Relaxed structures from a DFT study of Se on P's site in Ga3AlP4 (P-43m)

They can include metastable forms and reference structures, such as a clean host or a free molecule. Learned potentials proposed many of the starting structures, and made any amorphous part.

A periodic cell (Al6Ga18P23Se, charge +1), relaxed in r2SCAN:
48
Lattice="-5.4595 -5.4595 5.4595 -5.4595 5.4595 5.4595 -5.4595 0 -10.9189" pbc="T T T"
P -6.84 1.344 -6.816
Ga -8.096 -2.64 -5.559
Al -5.446 0.009 -5.451
Ga -8.199 2.725 -5.456
Se -9.548 -4.085 -4.092
P -6.811 -1.356 -4.084
P -9.552 1.359 -4.098
Ga -8.185 0.013 -2.732
Ga -2.729 -0.008 -2.733
Ga -10.911 2.724 -2.745
Ga -5.449 2.722 -2.725
Ga -11.02 -2.637 -2.642
P -6.809 -4.078 -1.358
P -9.536 -1.358 -1.36
P -4.094 -1.363 -1.367
P -12.27 1.344 -1.384
P -6.821 1.366 -1.368
P -9.567 4.078 -1.354
Ga -8.188 -2.734 0.011
Al -10.902 0.01 0.007
Al -5.462 -0.004 -0.007
Ga -8.176 2.723 0.006
P -12.266 -1.379 1.345
P -9.547 -4.095 1.369
P -6.823 -1.364 1.359
P -1.374 -1.373 1.371
P -9.542 1.364 1.367
P -4.106 1.367 1.357
P -6.822 4.098 1.363
Ga -5.462 -2.734 2.71
Ga -8.183 -0.006 2.729
Ga -2.745 0.008 2.709
Ga -10.898 2.727 2.724
Ga -5.467 2.727 2.723
Ga -13.553 -0.095 2.819
P -6.831 -4.082 4.082
P -9.553 -1.362 4.088
P -4.111 -1.356 4.077
P -6.824 1.365 4.089
Ga -8.191 2.727 5.445
Al -5.524 5.4 5.395
Ga -8.208 -2.737 5.451
Al -10.912 -0.007 5.46
Al -5.461 0.011 5.454
P -6.842 -1.355 6.8
P -9.554 1.37 6.813
Ga -8.205 0.007 8.173
P -9.545 -1.371 9.544

A periodic cell (Al12Ga36P47Se, charge +1), relaxed in r2SCAN:
96
Lattice="5.4595 10.9189 5.4595 5.4595 5.4595 -10.9189 -5.4595 10.9189 -5.4595" pbc="T T T"
P 1.351 14.995 -12.273
Ga 2.739 13.637 -10.905
Al 0.007 16.379 -10.903
Ga 2.73 19.104 -10.898
P 4.074 9.567 -9.573
P 1.36 12.282 -9.559
P -1.367 15.014 -9.558
P 4.095 15.014 -9.552
P 1.363 17.743 -9.551
P 4.095 20.475 -9.549
Ga 2.721 10.932 -8.181
Ga 5.458 13.647 -8.186
Ga 0.011 13.655 -8.199
Ga 2.734 16.379 -8.187
Ga 5.458 19.101 -8.188
Ga 2.725 21.838 -8.189
Ga 5.456 24.547 -8.195
Ga 5.354 8.29 -8.09
P 4.081 6.808 -6.811
P 1.362 9.554 -6.829
P 6.84 9.565 -6.814
P -1.351 12.268 -6.84
P 4.096 12.284 -6.821
P 1.366 15.015 -6.828
P 6.822 15.015 -6.827
P 4.096 17.742 -6.822
P 1.363 20.474 -6.827
P 6.82 20.476 -6.83
P 4.094 23.199 -6.823
Ga -2.631 13.75 -5.565
Al 0.017 10.919 -5.454
Ga 8.177 13.64 -5.464
Ga 2.731 13.651 -5.46
Al 0.011 16.384 -5.465
Al 5.455 16.372 -5.462
Ga 2.728 19.107 -5.465
Ga 8.168 19.1 -5.465
Al 5.457 21.832 -5.461
Ga 2.721 8.197 -5.449
Al 5.454 10.925 -5.449
P 1.361 6.823 -4.102
P -1.352 9.535 -4.109
P 4.093 9.556 -4.094
Se -4.092 12.284 -4.093
P 1.369 12.284 -4.098
P 6.819 12.285 -4.094
P -1.354 15.025 -4.079
P 4.093 15.014 -4.097
P 9.545 15.007 -4.088
P 1.366 17.744 -4.101
P 6.814 17.743 -4.098
P 4.093 20.472 -4.099
Ga 2.739 5.473 -2.741
Ga 0.014 8.177 -2.721
Ga 5.459 8.191 -2.729
Ga 2.732 10.919 -2.726
Ga 0.022 13.644 -2.73
Ga 5.454 13.648 -2.731
Ga 2.73 16.378 -2.735
Ga 8.171 16.377 -2.735
Ga -0.004 19.1 -2.743
Ga 5.454 19.107 -2.73
Ga 2.724 21.836 -2.748
Ga -2.625 10.812 -2.626
P 1.347 4.109 -1.387
P -1.365 6.823 -1.366
P 4.098 6.824 -1.365
P 1.367 9.554 -1.365
P -1.349 12.296 -1.35
P 4.097 12.282 -1.365
P 1.37 15.016 -1.366
P 6.821 15.012 -1.367
P -1.36 17.746 -1.361
P 4.097 17.739 -1.367
P 1.372 20.466 -1.374
Al 0.004 5.473 0.003
Ga 2.734 8.188 -0.002
Al 0.013 10.908 0.013
Al 5.458 10.913 -0.005
Ga 2.731 13.641 -0.002
Ga 8.189 13.648 -0.005
Al -0.003 16.368 -0.003
Al 5.458 16.373 -0.003
Ga 2.724 19.087 -0.003
P 1.363 6.831 1.362
P 4.093 9.556 1.362
P 1.364 12.284 1.363
P 6.822 12.284 1.353
P 4.09 15.016 1.36
P 1.359 17.735 1.359
Ga 2.729 5.48 2.729
Ga 2.723 10.912 2.723
Ga 5.456 13.642 2.708
Ga 2.729 16.376 2.728
P 4.09 12.292 4.088
Al 5.396 10.852 5.395

A periodic cell (Al6Ga18P23Se, charge +1), relaxed in HSE06:
48
Lattice="-5.4595 -5.4595 5.4595 -5.4595 5.4595 5.4595 -5.4595 0 -10.9189" pbc="T T T"
P -6.84 1.344 -6.816
Ga -8.096 -2.64 -5.559
Al -5.446 0.009 -5.451
Ga -8.199 2.725 -5.456
Se -9.548 -4.085 -4.092
P -6.811 -1.356 -4.084
P -9.552 1.359 -4.098
Ga -8.185 0.013 -2.732
Ga -2.729 -0.008 -2.733
Ga -10.911 2.724 -2.745
Ga -5.449 2.722 -2.725
Ga -11.02 -2.637 -2.642
P -6.809 -4.078 -1.358
P -9.536 -1.358 -1.36
P -4.094 -1.363 -1.367
P -12.27 1.344 -1.384
P -6.821 1.366 -1.368
P -9.567 4.078 -1.354
Ga -8.188 -2.734 0.011
Al -10.902 0.01 0.007
Al -5.462 -0.004 -0.007
Ga -8.176 2.723 0.006
P -12.266 -1.379 1.345
P -9.547 -4.095 1.369
P -6.823 -1.364 1.359
P -1.374 -1.373 1.371
P -9.542 1.364 1.367
P -4.106 1.367 1.357
P -6.822 4.098 1.363
Ga -5.462 -2.734 2.71
Ga -8.183 -0.006 2.729
Ga -2.745 0.008 2.709
Ga -10.898 2.727 2.724
Ga -5.467 2.727 2.723
Ga -13.553 -0.095 2.819
P -6.831 -4.082 4.082
P -9.553 -1.362 4.088
P -4.111 -1.356 4.077
P -6.824 1.365 4.089
Ga -8.191 2.727 5.445
Al -5.524 5.4 5.395
Ga -8.208 -2.737 5.451
Al -10.912 -0.007 5.46
Al -5.461 0.011 5.454
P -6.842 -1.355 6.8
P -9.554 1.37 6.813
Ga -8.205 0.007 8.173
P -9.545 -1.371 9.544

A periodic cell (Al6Ga18P23Se, net moment 1 μB), relaxed in HSE06:
48
Lattice="-5.4595 -5.4595 5.4595 -5.4595 5.4595 5.4595 -5.4595 0 -10.9189" pbc="T T T"
P -6.836 1.349 -6.82
Ga -8.088 -2.615 -5.568
Al -10.916 0.007 -5.459
Al -5.453 0.005 -5.458
Ga -8.198 2.735 -5.46
Se -9.542 -4.085 -4.091
P -6.806 -1.351 -4.08
P -9.55 1.354 -4.099
P -4.089 1.363 -4.093
Ga -8.186 0.005 -2.733
Ga -2.727 -0.002 -2.735
Ga -10.911 2.736 -2.746
Ga -5.448 2.718 -2.726
Ga -11.022 -2.613 -2.638
P -6.812 -4.084 -1.358
P -9.535 -1.351 -1.352
P -4.093 -1.367 -1.368
P -12.27 1.349 -1.386
P -6.821 1.366 -1.367
P -9.568 4.081 -1.35
Ga -8.187 -2.74 0.011
Al -10.912 0.006 0.002
Al -5.462 0.001 -0.009
Ga -8.179 2.718 0.007
P -12.266 -1.379 1.347
P -6.822 -1.367 1.358
P -1.375 -1.37 1.368
P -9.547 1.362 1.367
P -4.106 1.365 1.356
P -6.82 4.093 1.359
Ga -5.465 -2.742 2.71
Ga -8.183 0.003 2.728
Ga -2.74 0.004 2.713
Ga -10.9 2.72 2.728
Ga -5.467 2.72 2.721
Ga -13.555 -0.108 2.818
P -6.828 -4.088 4.089
P -9.551 -1.366 4.088
P -4.117 -1.351 4.073
P -6.823 1.364 4.093
Ga -8.192 2.721 5.447
Al -5.513 5.399 5.405
Ga -8.207 -2.745 5.45
Al -10.912 -0.003 5.458
P -6.847 -1.35 6.798
P -9.558 1.369 6.814
Ga -8.203 0.004 8.178
P -9.55 -1.369 9.543

A periodic cell (Al6Ga18P23Se, charge +1), relaxed in DD-RSH-CAM:
48
Lattice="-5.4595 -5.4595 5.4595 -5.4595 5.4595 5.4595 -5.4595 0 -10.9189" pbc="T T T"
P -6.834 1.339 -6.811
Ga -8.096 -2.641 -5.56
Al -5.446 0.01 -5.451
Ga -8.199 2.724 -5.457
Se -9.553 -4.09 -4.097
P -6.805 -1.351 -4.09
P -9.558 1.353 -4.104
P -4.093 1.359 -4.095
Ga -8.185 0.012 -2.732
Ga -2.729 -0.009 -2.733
Ga -10.911 2.725 -2.745
Ga -5.449 2.722 -2.725
Ga -11.019 -2.637 -2.643
P -6.803 -4.084 -1.353
P -9.542 -1.352 -1.353
P -4.1 -1.357 -1.36
P -12.264 1.339 -1.379
P -6.816 1.361 -1.363
P -9.573 4.084 -1.348
Ga -8.188 -2.735 0.011
Al -10.902 0.011 0.008
Al -5.463 -0.003 -0.006
Ga -8.176 2.722 0.006
P -12.261 -1.374 1.339
P -6.818 -1.359 1.353
P -9.547 1.358 1.362
P -4.111 1.362 1.352
P -6.816 4.103 1.357
Ga -5.461 -2.734 2.709
Ga -8.183 -0.007 2.729
Ga -2.745 0.007 2.708
Ga -10.898 2.727 2.724
Ga -5.467 2.728 2.722
Ga -13.553 -0.096 2.819
P -6.825 -4.087 4.087
P -9.559 -1.356 4.095
P -4.117 -1.35 4.083
P -6.819 1.359 4.094
Ga -8.191 2.726 5.445
Al -5.525 5.401 5.395
Ga -8.208 -2.738 5.45
Al -10.912 -0.006 5.461
Al -5.461 0.012 5.454
P -6.836 -1.35 6.794
P -9.56 1.365 6.808
P -6.827 4.091 6.825
Ga -8.205 0.006 8.173
P -9.551 -1.365 9.551

A periodic cell (Al6Ga18P23Se, net moment 1 μB), relaxed in DD-RSH-CAM:
48
Lattice="-5.4595 -5.4595 5.4595 -5.4595 5.4595 5.4595 -5.4595 0 -10.9189" pbc="T T T"
P -6.831 1.344 -6.816
Ga -8.088 -2.616 -5.568
Al -10.916 0.008 -5.459
Al -5.453 0.006 -5.457
Ga -8.198 2.735 -5.461
Se -9.548 -4.091 -4.096
P -6.8 -1.346 -4.086
P -9.555 1.348 -4.105
P -4.094 1.357 -4.098
Ga -8.186 0.004 -2.733
Ga -2.727 -0.003 -2.735
Ga -10.911 2.736 -2.746
Ga -5.448 2.718 -2.726
Ga -11.022 -2.613 -2.638
P -4.099 -1.361 -1.362
P -12.264 1.343 -1.381
P -6.816 1.361 -1.362
P -9.542 -1.345 -1.345
P -9.574 4.087 -1.344
Ga -8.187 -2.74 0.011
Al -10.913 0.007 0.003
Al -5.462 0.002 -0.008
Ga -8.179 2.717 0.006
P -12.26 -1.374 1.34
P -6.817 -1.362 1.352
P -1.369 -1.364 1.362
P -9.553 1.356 1.362
P -4.112 1.36 1.351
P -6.814 4.098 1.353
Ga -5.465 -2.742 2.71
Ga -8.183 0.002 2.728
Ga -2.74 0.003 2.713
Ga -10.899 2.72 2.728
Ga -5.467 2.721 2.721
Ga -13.555 -0.109 2.818
P -6.822 -4.093 4.094
P -9.557 -1.36 4.094
P -4.123 -1.345 4.079
P -12.266 1.37 4.106
P -6.817 1.359 4.097
Ga -8.207 -2.746 5.45
Ga -8.192 2.72 5.447
Al -5.513 5.4 5.406
Al -10.913 -0.002 5.459
P -6.841 -1.345 6.792
P -9.563 1.364 6.808
Ga -8.203 0.003 8.178
P -9.556 -1.363 9.549
